First-principles data

Formula & Symmetry & System & Theory & Remark & Result \\
\hline
Bi₂CaF₈ (100) & #139 & thickness t = 8.4 Å & WC & doubtful: it includes the strain energy of another functional's geometry & surface energy σ 0.63 J/m2 \\
Sn2GeSiO8 & Imm2 & neutral F interstitial, 36-atom cell & r2SCAN meta-GGA & - & total magnetic moment per cell 1 μB; highest spin moment of any atom 0.542 μB \\
AuZr₄As & #124 & Ti on the Zr site, substituted fraction x = 1/16 & r2SCAN meta-GGA & - & energy of substitution 0.52 eV \\
NiCuIn3 & P3m1 & Ge substituting for In (next to 3 Cu, 6 In and 2 Ni), 1 in 18 & r2SCAN meta-GGA & doubtful & density of states within about 0.4 eV of the Fermi energy 0.264 states/eV per atom \\
Ba2Au2Al6Si3 & I4mm & Hg substituting for Al (next to 1 Al and 4 Au), 1 in 12 & HSEsol & - & density of states within about 0.4 eV of the Fermi energy 0.277 states/eV per atom \\
Ni₃Ba (112̄0) & #166 & thickness t = 6.1 Å & DFT-LDA & doubtful: it includes the strain energy of another functional's geometry & surface energy σ 1.84 J/m2 \\
Ni3AuC & Pm-3m & Ga substituting for Au, 1 in 8 & DFT (PBEsol) & - & density of states within about 0.4 eV of the Fermi energy 0.816 states/eV per atom; highest spin moment of any atom 0.000 μB \\
PtRb₄As₂ & #166 & - & OFR2 & - & density of states within about 0.4 eV of the Fermi energy 0.694 states/eV per atom \\
CuKH₂ & #122 & neutral H monovacancy, 32-atom cell, chemical potentials of the pure elements & HSE06 hybrid DFT & doubtful: it includes the strain energy of another functional's geometry & formation energy E_f 1.35 eV \\
InNiO3 & Pnma & (001) surface, 10.2 Å film & r2SCAN meta-GGA & - & density of states within about 0.2 eV of the Fermi energy 0.159 states/eV per atom; spin polarisation of the electronic states near the Fermi level 98.50 %; highest spin moment of any atom 0.939 μB \\
YRuAl11 & P-1 & neutral Y-on-Al antisite (next to 10 Al), 26-atom cell, from the pure elements & mBEEF & doubtful: it includes the strain energy of another functional's geometry & formation energy E_f 0.76 eV \\
GaAu₂Mg₃Ca₂ (010) & #8 & thickness t = 6.5 Å & DFT (PBEsol) & - & density of states within about 0.2 eV of the Fermi energy 0.521 states/eV per atom \\